DFT results

r2SCAN+rVV10 run on layered hexagonal phase of GaN with a scandium cation fraction of 8.33%, constrained to stay flat, Ga₄₄Sc₄N₄₈ SQS supercell, one configuration, coherent with wurtzite (0001) at +1% biaxial strain (remark: not checked against measurements) finished: lattice constant a = 3.237 Å, lattice constant c = 4.912 Å
r2SCAN+rVV10 run on Sn6/Ru(0001), not reacted with the substrate (remark: this method missed its lab check) finished: energy of the heaped or upright form less the flat-lying form = 1.63 eV
DD-RSH-CAM run on α-Al₂O₃, fluorine at an interstitial site (remark: a lower state may be missing; the carriers may be the host's own; a charge may not be stable; the host's gap may be too wide; this method missed its lab check) finished: transition level above valence band (+3/+2) = 1.69 eV, transition level below conduction band (+3/+2) = 8.29 eV
RPBE ΔSCF on r2SCAN+rVV10 geometries run on Ir(111)-(2×2)-O (θ = 1/4, fcc sites), C atom (bonded to H and 2 C, and to Ir of the surface; C-C 1.42 to 1.49 Å, C-surface Ir 2.23 Å) of intact adsorbed pyrrole, coverage 0.98 × 10¹⁴ cm⁻² (remark: not checked against measurements; a bond of the surface opens) finished: core-level C 1s binding-energy shift (relative to C bonded to H and 2 C in gaseous pyrrole, after adding the adsorbate-free surface's work function) = -0.09 eV
r2SCAN-D4//ωB97X-D3(BJ) run on the gas-phase dissociative ionization e⁻ + Sn(allyl) → Sn⁺ + allyl + 2 e⁻ (remark: not checked against measurements) finished: thermochemical threshold energy at 0 K = 9.26 eV
r2SCAN run on low-density a-InGaZnO₄ (5.24 g/cm³) with interstitial H, mean over samples (remark: a learned potential made the glass; not checked against measurements; the RPA puts such levels lower in energy; some of its traps are shallow in r2SCAN, and may ionise in a larger cell) finished: transition level below conduction band (+1/-1, between each charge's most stable site) = -0.51 eV
HSE06-D3(BJ) on r2SCAN+rVV10 geometries run on one Cl atom on free-standing graphene with a single C vacancy, at the transition state for passing through finished: net spin moment = 1 μB
r2SCAN-D4/SMD//B3LYP-D4 with 12 explicit outer waters run on reaction [Cu(H₂O)₄]⁺ + CH₄N₂O ⇌ [Cu(CH₄N₂O)(H₂O)₂]⁺ + 2 H₂O in water, ligand, in any protonation state: urea (remark: the same calculation in ωB97M-V/SMD missed its lab check; the method's mean absolute error on like measurements is 1.9 log units) finished: log10 of the binding constant at 25 °C = 1.3
r2SCAN run on Cu in Fm3̄m, no. 225, tellurium at a substitutional site finished: relaxation volume (216-site supercell) = 13.8 Å³, distance from the defect atom to the nearest Cu atom = 2.64 Å, Bader charge of the Te defect atom = -0.16 e
r2SCAN+rVV10//rev-vdW-DF2 run on Si-terminated CoSi₂(111) slab with adsorbed cyclo[C(CHCH₃)CHCHCHCH] (remark: the same calculation in rev-vdW-DF2 missed its lab check) finished: adsorption energy (negative if bound) = -2.06 eV, formation energy (against CH4(g) and H2(g)) = 7.28 eV
PBEsol + Landauer transport run on asymmetric 40.5° grain boundary (5 -14 3)/(-5 -13 6) (Σ23) in CsCl-type OsAl (remark: the same calculation in r2SCAN missed its lab check on pure metals' clean boundaries; a lower structure may exist; a form of nearly equal energy has another resistance) finished: specific resistance = 1.37 fΩ m², mean electron reflection probability (incident from the (5 -14 3) grain) = 64.5 %, mean electron reflection probability (incident from the (-5 -13 6) grain) = 65.4 %, Landauer conductance per area = 0.4735 ×10¹⁵ S/m²
r2SCAN+rVV10 run on SiO₂ glass with six Si atoms per OH group (represented by Si₃₆O₇₅H₆), reaction Si-OH + H2 → Si-H + H2O of one molecule with one Si-OH bond, at one 1.62 Å bond picked as typical, with the attacked Si bonded to 4 O, and the leaving O to 1 H and 1 Si at an angle of 116° to the bond, in the product (remark: the glass is a bond-switching model) finished: Bader charge of the attacked Si = 3.13 e, Bader charge of the molecule's attacking H = -0.65 e
ωB97M-V//ωB97X-D3(BJ) run on the gas-phase dissociation CH2NHMe → CH3NHCH + H, parent molecule: methylaminomethyl radical (remark: not checked against measurements) finished: bond dissociation energy at 0 K = 2.96 eV
HSE06 on r2SCAN geometries run on an extra Ca atom in amorphous Si3N4, mean over cells' lowest sites (remark: not checked against measurements; a learned potential made the glass; the guest binds to a flaw of the glass in some cells; a charge between them is left out, as it didn't stay on the guest) finished: transition level above valence band (+2/0) = 2.01 eV
r2SCAN+rVV10 run on amorphous Si₃N₄ slab bearing 4.3 NH₂ and 4.3 NH per square nanometer of surface, etch step (*N)3Si(NH2) + HF(g) → (*N)2SiF(NH2) + *NH (HF breaking the Si-N back bond), scission of the 1.77 Å bond at the Si with starting Si-N bonds of 1.72, 1.75, 1.77 and 1.77 Å, in-plane cell area 1.16 nm² (remark: one patch of a glass that a learned potential made; one site of one small amorphous model; the saddle covers only a later part of the step; the surface is metastable, as it has a lower form) finished: zero-point correction to the activation barrier (from the adsorbed state) = 0.03 eV, zero-point correction to the transition-state energy (relative to the separated reactants) = 0.12 eV
r2SCAN with HSE06 band edges run on C-type Y₂O₃, silicon on the yttrium site, substitutional on Wyckoff site 24d with 6 oxygen atoms around it at a mean 2.28 Å, each species in equilibrium with its pure element (remark: not checked against measurements) finished: formation energy with Fermi level in mid gap = 3.53 eV, most stable charge with Fermi level in mid gap = 1 e